{"formula": "HfSSe", "sg": "P3m1", "case": "freestanding sheet, 4 layers", "xc": "RPBE", "remark": "doubtful", "electron affinity χ [eV]": 5.0}
{"formula": "PtSnSe₄", "sg": "P3̄m1", "case": "Al substituting for Sn, 1 in 4", "xc": "PBE+D3(BJ)", "cell length a [Å]": 3.791, "lattice parameter c [Å]": 10.50, "average distance from the dopant site to its 6 nearest neighbors [Å]": 2.591, "relative variation of the volume per atom [%]": -3.083}
{"formula": "Pt₄Ru", "sg": "I4/mmm", "case": "neutral vacancy on the Pt sublattice (next to 8 Pt and 4 Ru), 25-atom cell", "xc": "DFT-PBE", "average outward displacement of the defect's nearest neighbors [Å]": -0.044, "largest atomic shift in the host crystal [Å]": 0.056}
{"formula": "Hf3S4Se2", "sg": "Cm", "case": "sheet, 2 layers", "xc": "PBE+D3(BJ)", "electron affinity χ [eV]": 5.1}
{"formula": "rock-salt hafnium nitride", "case": "H substituting for N, 1 in 16", "xc": "DFT-PBE", "DOS within ~0.4 eV of E_F [states/eV per atom]": 0.291}
{"formula": "Al₂PBi", "sg": "R3̄m", "case": "Hf substituting for Al, under -1.2% of biaxial strain in the (0001) plane, 3.12% Hf", "xc": "DFT-PBEsol", "DOS within ~0.4 eV of E_F [states/eV per atom]": 0.392}
{"formula": "wurtzite cadmium telluride (101̄0)", "sg": "P6₃mc", "case": "12.1 Å film", "experiment": "CdTe (F-43m): ionisation energy 5.78 eV", "xc": "revPBE", "valence band maximum below the vacuum level [eV]": 5.3}
{"formula": "ordered Ga₀.₄Al₀.₆As₀.₆Sb₀.₄ (112̄0)", "sg": "R3m", "case": "8.3 Å film", "xc": "DFT-PBE", "remark": "doubtful: it includes the strain energy of another functional's geometry", "surface energy [J m-2]": 0.5}
{"formula": "ordered In₀.₁₂₅Ga₀.₈₇₅Se", "case": "freestanding sheet", "xc": "DFT-PBEsol", "valence band maximum below the vacuum level [eV]": 5.9}
{"formula": "lithium cuprate (010)", "sg": "Immm", "case": "5.4 Å film", "xc": "DFT (LDA)", "net magnetization [μB per atom]": 0.2}
{"formula": "hcp Ir", "sg": "P63/mmc", "case": "(11-20) surface, 4.1 Å film", "xc": "DFT (LDA)", "remark": "doubtful: it includes the strain energy of another functional's geometry", "surface energy [J m-2]": 3.6}
{"formula": "cubic aluminum phosphide (110)", "case": "11.6 Å film", "xc": "HSE06@PBE", "electron affinity χ [eV]": 4.3}
{"formula": "TaMoSe4", "sg": "C2/m", "case": "sheet, 2 layers", "xc": "optB88-vdW", "work function Φ [eV]": 5.6}
{"formula": "rhenium nitride tetrachloride", "sg": "I4", "case": "neutral Cl antisite on the N site, 24-atom cell", "xc": "DFT-PBEsol", "remark": "doubtful: the moment doesn't fit the electron count, so bands are partly filled on this k-mesh", "total spin moment per cell [μB]": 1.706, "maximum local spin moment [μB]": 0.247}
{"formula": "ordered Sn₀.₅Si₀.₅SSe", "case": "freestanding sheet", "xc": "PET-MAD-S 1.6+D3(BJ) (machine-learned potential)", "remark": "doubtful: the cell and its end members may not have kept one structure", "alloy formation energy referenced to the corresponding SiSSe and SnSSe sheets [meV per atom]": 54.37}
{"formula": "ordered GeTe₀.₅Se₀.₅", "sg": "Pmc2₁", "case": "freestanding sheet, 1 layer", "xc": "vdW-DF-cx", "remark": "doubtful: it includes the strain energy of another functional's geometry", "ΔH_f [eV atom⁻¹]": 0.0}
{"formula": "SiGe", "sg": "R-3m", "case": "(11-20) surface, 6.0 Å film, hydrogen-capped", "xc": "SevenNet-0 (machine-learned potential)", "E_surf with the bulk solid and H₂ molecules as reference states [J m-2]": 0.112}
{"formula": "ordered MoS₀.₂₅Se₁.₇₅", "sg": "Pm", "xc": "rev-vdW-DF2", "computed widest gap in the density of states around E_F [eV]": 0.787, "computed electronic gap between occupied and empty levels [eV]": 0.787}
{"formula": "TaMoS4", "sg": "P-6m2", "case": "As substituting for S (next to 3 Ta), 1 in 16", "xc": "rev-vdW-DF2", "cell length a [Å]": 3.239, "lattice parameter c [Å]": 12.37, "average distance from the dopant site to its 3 nearest neighbors [Å]": 2.647, "relative variation of the volume per atom [%]": 0.483}
{"formula": "In5P2As2Sb", "sg": "I-4m2", "case": "(100) surface, 4.3 Å film", "xc": "revTPSS", "valence band maximum below the vacuum level [eV]": 4.8}
{"formula": "W4Mo", "sg": "C2/m", "case": "(100) surface, 6.4 Å film", "xc": "DFT-PBEsol", "work function Φ [eV]": 4.5}
{"formula": "GaAl3N4", "sg": "P3m1", "case": "(11-20) surface, 7.9 Å film", "xc": "DFT-PBEsol", "valence band maximum below the vacuum level [eV]": 5.7}
{"formula": "SnSi₂O₆", "sg": "C2", "case": "vanadium substituting for Sn, 1 in 4", "xc": "DFT-PBEsol", "total spin moment per cell [μB]": 1, "maximum local spin moment [μB]": 0.693}
{"formula": "hcp Cd", "sg": "P63/mmc", "case": "Ga substituting for Cd, 1 in 36", "xc": "DFT-PBEsol", "ΔE_sub [eV]": 0.3}
{"formula": "LiBC₅", "sg": "Amm2", "case": "Ni substituting for Li, 16.7% Ni", "xc": "DFT-PBE", "DOS within ~0.4 eV of E_F [states/eV per atom]": 0.077, "spin polarisation of the electronic states near the Fermi level [%]": -32.42, "total spin moment per cell [μB]": 0.732, "maximum local spin moment [μB]": 0.551}
{"formula": "Cd7HgSe6Te2", "sg": "Amm2", "case": "neutral Te-on-Cd antisite (site 4 of 4), 32-atom cell, from the pure elements", "xc": "DFT-PBEsol", "ΔE_f [eV]": 2.4}
{"formula": "NbTaHfC₃", "sg": "Imm2", "xc": "PET-OMat-S (machine-learned potential)", "ΔH_f [eV atom⁻¹]": -0.7}
{"formula": "ordered HgS₀.₅Se₀.₅", "sg": "P4̄m2", "case": "neutral Hg antisite on the S site, 32-atom cell, from the pure elements", "xc": "SCAN", "remark": "doubtful: it includes the strain energy of another functional's geometry", "ΔE_f [eV]": 1.9}
{"formula": "TiSi3C4", "sg": "P-43m", "xc": "DFT-PBEsol", "average electronic part of the relative permittivity": 10.62, "zero-frequency electronic refractive index (directional average)": 3.259, "Δn (n_e − n_o)": 0.000}
{"formula": "IrAl₂", "sg": "P4/mmm", "case": "neutral H interstitial defect, 24-atom cell, Ir-rich", "xc": "DFT (r2SCAN)", "remark": "doubtful: it includes the strain energy of another functional's geometry", "ΔE_f [eV]": -0.7}
{"formula": "cooperite (platinum(II) sulfide)", "case": "(101) surface plane, 18.3 Å film", "xc": "PBE0@PBE", "valence band maximum below the vacuum level [eV]": 6.7}
{"formula": "ordered Ge₀.₃₇₅Sn₀.₆₂₅", "sg": "Cm", "xc": "DFT-PBEsol", "volume [A^3/atom]": 30}